First-principles data

| formula | space group | system | functional | remark | result |
|---|---|---|---|---|---|
| Ag2Ga2TeSe3 | C2 | - | strained cells' levels (r²SCAN, without spin-orbit coupling) | - | electron deformation potential 5.7 eV |
| (0 1 0)-oriented weberite-type Na2Te2O7 surface | - | - | r2SCAN | - | ionization potential 7.2 eV |
| Cd2Sb2O7 | Fd-3m | - | r2SCAN | - | crystallographic density D_x 7.06 g/cm^3; formation energy with respect to competing phases -56 meV per atom; cohesive energy per atom 4.01 eV per atom |
| LaGeSi | Imma | - | r2SCAN | - | width of the energy window where the principal components of Re ε differ in sign 0.00 eV; CIELAB chroma C*_ab 7; CIELAB lightness 78; CIE a* 2; b* (yellowness/blueness) 7; smallest principal plasma frequency ħω_p 4.64 eV |
| Ru2 Sc7 Te2 | Imm2 | - | HSE06 | the magnetic order is undecided | largest local moment 0.34 μB; μ_0M 0.07 T; energy gain of the FM state over the most stable alternative spin configuration 5 meV per magnetic atom |
| CuGa2AsS2 | I-4m2 | - | Slack's formula on r²SCAN's elastic constants | - | lattice thermal conductivity estimated with the Slack equation at 300 K 8.0 W/(m K) |
| P1 Pb2 Pd3 | P4132 | spin-orbit: if heavy | the Boltzmann equation for a metal (on r²SCAN's electron-phonon coupling, with PBEsol's spin-orbit correction) | - | intrinsic (phonon-limited) resistivity ρ_e-ph at T = 300 K (r²SCAN plus SOC correction, if any) 148.49 uOhm cm; lowest principal value of ρ_e-ph at 300 K from r2SCAN with any correction for spin-orbit interaction 148.49 uOhm cm; ρ_max/ρ_min over directions (r2SCAN, SOC-corrected where applicable) 1.00; conduction-electron mean free path at 300 K calculated with r2SCAN plus any correction for spin-orbit interaction 2.5 nm; Drude relaxation time at 300 K (r2SCAN, with any spin-orbit correction) 6.8 fs; ρ(300 K) for 8 nm × 8 nm wire (r2SCAN, SOC-corrected where applicable) 185.6 uOhm cm |
| Lu1 Na1 O2 | R-3m | temperature: 300 | HSE06 | - | phonon thermal conductivity in the direction of highest conductivity at 300 K from HSE06 Boltzmann transport calculations 12.71 W/(m K); κ_L,avg (300 K, isotopically pure, BTE, HSE06) 9.92 W/(m K); fraction of the scattering of heat-carrying phonons arising from four-phonon (4ph) processes in an HSE06 Boltzmann transport calculation at 300 K 8.8 %; phonon mean free path at which the normalized cumulative κ_L reaches 0.5 (BTE with HSE06, T = 300 K) 32.3 nm; lattice thermal conductivity along the a axis at 300 K from the Boltzmann transport equation with HSE06 12.71 W/(m K); BTE-calculated LTC along the b axis at 300 K using HSE06 12.71 W/(m K) |
| (10-10)-oriented Ga1 In1 S3 surface | P61 | - | r²SCAN+rVV10 | - | γ_surf 0.6 J/m² |
| VMo2O6 | P42/mnm | - | r²SCAN+U+rVV10 | - | mean atomic volume 11 A^3/atom |
| Nb2 O9 Sr4 | P63/m | - | HSE06 | - | magnetic moment per atom 0.0 μ_B/atom |
| Ga5 Mn1 V1 | Cmmm | - | phonons alone in PBEsol, with the spins held in order, at 300 K | - | resistivity due to electron-phonon scattering at 300 K 52.72 uOhm cm; mean free path of conduction electrons at 300 K limited by lattice vibrations alone 5.9 nm |
| In2AlAs3 | I-4m2 | - | an independent-particle absorption spectrum (r²SCAN+rVV10, shifted to HSE06's gap) | - | photovoltaic efficiency limit for an absorber thickness of 30 nm 8.7 %; computed absorption onset relative to the band gap 0.09 eV; birefringence value (Δn) at λ = 589 nm 0.027; index of refraction at 589 nm 3.62 |
| O2 Rb2 Sn1 | P212121 | - | HSE06+D3 | - | formation energy per atom -1.5 eV per atom |
| Cd2 O3 Zn1 | Imm2 | - | r2SCAN | - | crystallographic density D_x 6.39 g/cm^3; formation energy with respect to competing phases 77 meV per atom |
| As1 Cu1 In2 Te2 | I-4m2 | - | Boltzmann equation in r²SCAN+rVV10 | - | off-diagonal share of the lattice thermal conductivity at 300 K from r2SCAN Boltzmann transport 0.90 %; lattice thermal conductivity anisotropy ratio κ_max/κ_min at 300 K (BTE, r2SCAN) 1.50; r2SCAN BTE phonon thermal conductivity κ_ph in the direction of poorest heat conduction at 300 K 6.48 W/(m K); average relative linewidth ⟨Γ/ω⟩ at 300 K from the r2SCAN phonon Boltzmann equation 1.36 %; average lattice thermal conductivity at 300 K (r2SCAN+rVV10) 8.7 W/(m K) |